NiIr2Si2 (P-3m1); r2SCAN; formation enthalpy: -0.59 eV atom⁻¹
CmO2 (Fm-3m); PBEsol+U+SOC; magnetic moment: 1.89 μ_B/atom
CaCdPH (P63mc), -1% biaxial strain in the (0001) plane; TASK; average electron effective mass: 0.45 mₑ
UPtSb (P63/mmc); MACE-MPA-0 (machine-learned potential); arithmetic mean of the Voigt and Reuss shear moduli: 23.56 GPa; modulus of elasticity (Hill average): 66.12 GPa; C11: 144.5 GPa; C12: 121.6 GPa; C13: 92.81 GPa; C33: 133.1 GPa
Rb2TaBr6 (Fm-3m); r2SCAN; average DOS within approximately ±0.2 eV of the Fermi level: 1.041 states/eV per atom
CuRhAl4 (Cmmm); PET-OMat-S (machine-learned potential); lowest optical phonon frequency at Γ (imaginary shown as negative): -95.20 1/cm
ordered W1.5Mo0.5CuAl5 (P4/mmm); PET-OMat-S (machine-learned potential) (remark: without LO-TO splitting); ω_max(Γ): 437 1/cm
KInCl3 (R-3); N12; C13: 11.23 GPa; C33: 20.99 GPa; C44: 5.54 GPa; ν_VRH: 0.368; polycrystalline longitudinal sound velocity: 2.853 km s⁻¹; shear sound speed (polycrystalline): 1.305 km s⁻¹
TlNa4Cl5 (Immm); r2SCAN; arithmetic mean of the Voigt and Reuss shear moduli: 12.79 GPa; modulus of elasticity (Hill average): 32.76 GPa; ν_VRH: 0.281; polycrystalline longitudinal sound velocity: 3.630 km s⁻¹; shear sound speed (polycrystalline): 2.004 km s⁻¹
Ta4Ti3W (P4/mmm); PET-OMAD-S (machine-learned potential) (remark: without LO-TO splitting); ω_max(Γ): 219 1/cm
ScCr2AlO6 (R3); PBEsol+DMFT; calculated E_g: 2.71 eV
B2AsP (P-4m2); r2SCAN; calculated E_g: 1.00 eV
Au4CuSn4 (I-42m); MACE-MPA-0 (machine-learned potential); C44: 5.73 GPa; ν_VRH: 0.432; polycrystalline longitudinal sound velocity: 2.667 km s⁻¹; shear sound speed (polycrystalline): 0.921 km s⁻¹; θ_D^el: 109.9 K
Ag2ScAlO4 (R-3m); mBJ (remark: doubtful); hole conductivity effective mass (directional harmonic mean): 1.371 mₑ
PdPt2AgO6 (Cmmm), biaxially strained by +0.8% in the (001) plane; WC; average DOS within approximately ±0.2 eV of the Fermi level: 0.383 states/eV per atom
Mn3Co4Sn (P4/mmm); PBEsol; average DOS within approximately ±0.2 eV of the Fermi level: 0.664 states/eV per atom; spin polarization near the Fermi level: 95.20 %; highest spin magnetic moment among all atomic sites: 2.965 μ_B